Simulation summary

With DFT (r2SCAN), we obtain for In2AlAs2Bi [Cm] (remark: without LO-TO splitting) an ω_max(Γ) of 340 cm⁻¹.
With DFT (PBEsol), we obtain for ordered BeHg0.5Zn0.5Te2 [P3m1, No. 156] (remark: without LO-TO splitting) an ω_max(Γ) of 480 cm⁻¹.
Calculations on Hg2GeSiAs4 [I-4] with DFT (r2SCAN) (remark: without LO-TO splitting) yield an ω_max(Γ) of 366 cm⁻¹.
Calculations on beta-Ag2CdI4 [I-42m, No. 121] (+2.4% biaxial strain in the (100) plane, other dimensions held) with PET-OMat-S (machine-learned potential) (remark: without LO-TO splitting) yield an ω_max(Γ) of 128 cm⁻¹.